r2SCAN meta-GGA predicts that ZrNb (P4/nmm) has a shortest Nb–Nb distance of 2.79 Å and a distance between the nearest zirconium and niobium atoms of 3.01 Å.
r2SCAN+rVV10 predicts that Ag6PaCl12 (R-3) has a distance between the nearest protactinium and chlorine atoms of 2.55 Å and a distance between the nearest silver and chlorine atoms of 2.57 Å.
r2SCAN+rVV10 gives Cs2Hg2SnBr4 (I4/mmm) a shortest Hg–Hg distance of 2.82 Å, a distance between the nearest mercury and tin atoms of 2.89 Å, a distance between the nearest tin and bromine atoms of 2.91 Å and a distance between the nearest cesium and bromine atoms of 3.71 Å.
r2SCAN meta-GGA gives CaMgAu2Ga (I-4m2) a distance between the nearest gold and gallium atoms of 2.67 Å, a distance between the nearest magnesium and gold atoms of 2.67 Å and a distance between the nearest calcium and gold atoms of 3.24 Å.
r2SCAN meta-GGA gives Sc2Mn3Ni (P63/mmc) a distance between the nearest manganese and nickel atoms of 2.55 Å and a distance between the nearest scandium and manganese atoms of 2.98 Å.
r2SCAN+rVV10 predicts that alpha-PtI4 has a distance between the nearest platinum and iodine atoms of 2.66 Å.
r2SCAN+rVV10 gives RbAgCrTe3 (P21/m) a distance between the nearest chromium and tellurium atoms of 2.74 Å, a distance between the nearest silver and tellurium atoms of 2.75 Å and a distance between the nearest rubidium and tellurium atoms of 3.62 Å.
r2SCAN+U predicts that Li2CoCr2O6 (C2/m) has a distance between the nearest chromium and oxygen atoms of 1.89 Å, a distance between the nearest cobalt and oxygen atoms of 1.90 Å and a distance between the nearest lithium and oxygen atoms of 1.97 Å.
r2SCAN meta-GGA predicts that AcUN3 (Pm-3m) has a distance between the nearest uranium and nitrogen atoms of 2.15 Å and a distance between the nearest actinium and nitrogen atoms of 3.05 Å.
r2SCAN meta-GGA gives Ba2SrIr3O12 (Cm) a distance between the nearest iridium and oxygen atoms of 1.78 Å, a distance between the nearest barium and oxygen atoms of 2.56 Å and a distance between the nearest strontium and oxygen atoms of 2.59 Å.
r2SCAN meta-GGA predicts that TiPtIn (P-62m) has a distance between the nearest platinum and indium atoms of 2.69 Å and a distance between the nearest titanium and platinum atoms of 2.85 Å.
r2SCAN+rVV10 gives TlMnTiTe3 (P21/m) a distance between the nearest manganese and tellurium atoms of 2.64 Å, a distance between the nearest titanium and tellurium atoms of 2.84 Å and a distance between the nearest thallium and tellurium atoms of 3.43 Å.
r2SCAN meta-GGA predicts that MoPt9In2 (P4/mmm) has a distance between the nearest molybdenum and platinum atoms of 2.74 Å, a shortest Pt–Pt distance of 2.74 Å and a distance between the nearest platinum and indium atoms of 2.82 Å.
r2SCAN meta-GGA predicts that CaTi(PO4)2 (P-3m1) has a distance between the nearest phosphorus and oxygen atoms of 1.50 Å, a distance between the nearest titanium and oxygen atoms of 1.93 Å and a distance between the nearest calcium and oxygen atoms of 2.54 Å.
r2SCAN meta-GGA gives Sc2Mg7 (P-31m) a shortest Mg–Mg distance of 3.17 Å and a distance between the nearest scandium and magnesium atoms of 3.19 Å.
r2SCAN meta-GGA predicts that LaAg2BiS4 (P2/m) has a distance between the nearest silver and sulfur atoms of 2.80 Å, a distance between the nearest bismuth and sulfur atoms of 2.82 Å and a distance between the nearest lanthanum and sulfur atoms of 2.87 Å.
r2SCAN+rVV10 gives C13H9Cl2NO3S (P-1) a distance between the nearest hydrogen and nitrogen atoms of 1.02 Å, a distance between the nearest carbon and hydrogen atoms of 1.08 Å, a distance between the nearest carbon and oxygen atoms of 1.21 Å, a shortest C–C distance of 1.38 Å, a distance between the nearest oxygen and sulfur atoms of 1.43 Å and a distance between the nearest carbon and chlorine atoms of 1.73 Å.
r2SCAN meta-GGA gives Ca8Ag2Si (Cm) a distance between the nearest calcium and silver atoms of 2.99 Å and a distance between the nearest calcium and silicon atoms of 3.05 Å.
r2SCAN meta-GGA predicts that MoRu6Ga5 (Immm) has a distance between the nearest ruthenium and gallium atoms of 2.58 Å and a distance between the nearest molybdenum and ruthenium atoms of 2.62 Å.
r2SCAN meta-GGA gives La2BiH3 (C2/m) a shortest H–H distance of 2.26 Å, a distance between the nearest lanthanum and hydrogen atoms of 2.32 Å and a distance between the nearest lanthanum and bismuth atoms of 3.32 Å.
r2SCAN+rVV10 gives La6Bi2SbSe3 (C2/m) a distance between the nearest lanthanum and selenium atoms of 3.10 Å, a distance between the nearest lanthanum and antimony atoms of 3.21 Å and a distance between the nearest lanthanum and bismuth atoms of 3.24 Å.
r2SCAN+U gives Bi2Cu5B4O14 (P-1) a distance between the nearest boron and oxygen atoms of 1.36 Å, a distance between the nearest copper and oxygen atoms of 1.89 Å and a distance between the nearest bismuth and oxygen atoms of 2.15 Å.
r2SCAN meta-GGA predicts that SrNi3Zn2 (P6/mmm) has a distance between the nearest nickel and zinc atoms of 2.45 Å and a distance between the nearest strontium and zinc atoms of 3.04 Å.
r2SCAN meta-GGA gives ThPuS4 (P4/mmm) a distance between the nearest plutonium and sulfur atoms of 2.83 Å and a distance between the nearest thorium and sulfur atoms of 2.88 Å.